Task: estimate the r2SCAN+rVV10 result for a freestanding (101)-oriented tetragonal ZrO2 (P42/nmc) thin film with a thickness of 6 cation layers (3.6 × 3.6 × 5.2 Å cell setting, adsorbate-free, 2 Zr-site Gd dopant(s) and 1 vacant O site(s) per 45 Å² cell, dopants at mid-thickness) (remark: not checked against measurements; the doped film is only metastable).
Answer: mean change on doping in the bond vectors of cation layer 1, counted from the surface, mean of both faces 0.14 angstrom, mean change on doping in the bond vectors of cation layer 2, counted from the surface, mean of both faces 0.14 angstrom and mean change on doping in the bond vectors of cation layer 3, counted from the surface, mean of both faces 0.36 angstrom

Task: estimate the r2SCAN+rVV10 result for a substrate-free HfO2 film 6 cation layers thick, cut parallel to the (001) plane of the monoclinic P21/c crystal ((2×1) slab cell, clean, 1 Ca-for-Hf substitution and 1 V_O per 53 Å² surface unit cell, dopants in the surface cation plane) (remark: not checked against measurements).
Answer: mean doping-induced bond-vector change in cation layer 1 from the dopant-side face 0.71 angstrom, mean doping-induced bond-vector change in cation layer 2 from the dopant-side face 0.17 angstrom, mean doping-induced bond-vector change in cation layer 3 from the dopant-side face 0.06 angstrom, mean doping-induced bond-vector change in cation layer 4 from the dopant-side face 0.03 angstrom, mean doping-induced bond-vector change in cation layer 5 from the dopant-side face 0.01 angstrom and mean doping-induced bond-vector change in cation layer 6 from the dopant-side face 0.01 angstrom

Task: estimate the r2SCAN+rVV10 result for free-standing wz-AlN(0001) (bulk space group P6_3mc, thickness of 7 cation layers) (2×2 supercell, 3 × (OH⁻ on the +P face, H⁺ on the −P face), 1 Y_Al per 33 Å² cell in the outermost −P cation layer) (remark: not checked against measurements; includes a lasting rearrangement of the host).
Answer: dopant-induced mean bond-vector change of cation layer 1 (layers counted from the polarization's positive face) 0.00 angstrom, dopant-induced mean bond-vector change of cation layer 2 (layers counted from the polarization's positive face) 0.00 angstrom, dopant-induced mean bond-vector change of cation layer 3 (layers counted from the polarization's positive face) 0.00 angstrom, dopant-induced mean bond-vector change of cation layer 4 (layers counted from the polarization's positive face) 0.00 angstrom, dopant-induced mean bond-vector change of cation layer 5 (layers counted from the polarization's positive face) 0.01 angstrom and dopant-induced mean bond-vector change of cation layer 6 (layers counted from the polarization's positive face) 0.05 angstrom

Q: What does r2SCAN+rVV10 give for a freestanding ZrO2 membrane with (111) faces and 6 cation layers, derived from the polar oIII polymorph (Pca2_1) (P ∥ c, 1 OH⁻ (positive face) and 1 H⁺ (negative face) per 46 Å² cell, with 1 Sr in place of Zr and 1 missing O, dopants in the midplane layers) (remark: not checked against measurements; the doped film is only metastable)?
A: The dopant-induced mean bond-vector change of cation layer 1 (layers counted from the polarization's positive face) is 0.02 angstrom, the dopant-induced mean bond-vector change of cation layer 2 (layers counted from the polarization's positive face) is 0.04 angstrom, the dopant-induced mean bond-vector change of cation layer 3 (layers counted from the polarization's positive face) is 0.15 angstrom, the dopant-induced mean bond-vector change of cation layer 4 (layers counted from the polarization's positive face) is 0.63 angstrom, the dopant-induced mean bond-vector change of cation layer 5 (layers counted from the polarization's positive face) is 0.29 angstrom and the dopant-induced mean bond-vector change of cation layer 6 (layers counted from the polarization's positive face) is 0.07 angstrom.

Q: What does r2SCAN+rVV10 give for a substrate-free HfO2 film 6 cation layers thick, cut parallel to the (111) plane of the monoclinic P21/c crystal (clean surfaces, 2 Y substituting for Hf and 1 O vacancy per 49 Å² cell, dopants in the central layers) (remark: not checked against measurements)?
A: The mean change on doping in the bond vectors of cation layer 1, counted from the surface, mean of both faces is 0.05 angstrom, the mean change on doping in the bond vectors of cation layer 2, counted from the surface, mean of both faces is 0.10 angstrom and the mean change on doping in the bond vectors of cation layer 3, counted from the surface, mean of both faces is 0.29 angstrom.

Task: estimate the r2SCAN+rVV10 result for free-standing wz-AlN(0001) (bulk space group P6_3mc, thickness of 7 cation layers) (2×2 supercell, 3 × (OH⁻ on the +P face, H⁺ on the −P face), 1 Ga_Al per 33 Å² cell in the outermost −P cation layer) (remark: not checked against measurements).
Answer: dopant-induced mean bond-vector change of cation layer 1 (layers counted from the polarization's positive face) 0.00 angstrom, dopant-induced mean bond-vector change of cation layer 2 (layers counted from the polarization's positive face) 0.00 angstrom, dopant-induced mean bond-vector change of cation layer 3 (layers counted from the polarization's positive face) 0.00 angstrom, dopant-induced mean bond-vector change of cation layer 4 (layers counted from the polarization's positive face) 0.00 angstrom, dopant-induced mean bond-vector change of cation layer 5 (layers counted from the polarization's positive face) 0.01 angstrom and dopant-induced mean bond-vector change of cation layer 6 (layers counted from the polarization's positive face) 0.03 angstrom

Task: estimate the r2SCAN+rVV10 result for a free-standing La2O3 (0001) thin film of 6 cation layers (hexagonal, P-3m1) (hkl for a, b, c = 3.9, 3.9, 6.1 Å, (2×2) lateral supercell, no adsorbates, 2 Sr_La and 1 V_O in each 53 Å² surface cell, dopants in the first subsurface cation layer) (remark: not checked against measurements).
Answer: mean doping-induced bond-vector change in cation layer 1 from the dopant-side face 0.16 angstrom, mean doping-induced bond-vector change in cation layer 2 from the dopant-side face 0.45 angstrom, mean doping-induced bond-vector change in cation layer 3 from the dopant-side face 0.26 angstrom, mean doping-induced bond-vector change in cation layer 4 from the dopant-side face 0.05 angstrom, mean doping-induced bond-vector change in cation layer 5 from the dopant-side face 0.01 angstrom and mean doping-induced bond-vector change in cation layer 6 from the dopant-side face 0.01 angstrom

Q: What does r2SCAN+rVV10 give for a substrate-free ZrO2 film 6 cation layers thick, cut parallel to the (-111) plane of the monoclinic P21/c crystal ((2×1) slab cell, clean, 2 La-for-Zr substitution and 1 V_O per 89 Å² surface unit cell, dopants in the surface cation plane) (remark: not checked against measurements)?
A: The mean doping-induced bond-vector change in cation layer 1 from the dopant-side face is 0.34 angstrom, the mean doping-induced bond-vector change in cation layer 2 from the dopant-side face is 0.08 angstrom, the mean doping-induced bond-vector change in cation layer 3 from the dopant-side face is 0.02 angstrom, the mean doping-induced bond-vector change in cation layer 4 from the dopant-side face is 0.01 angstrom, the mean doping-induced bond-vector change in cation layer 5 from the dopant-side face is 0.00 angstrom and the mean doping-induced bond-vector change in cation layer 6 from the dopant-side face is 0.00 angstrom.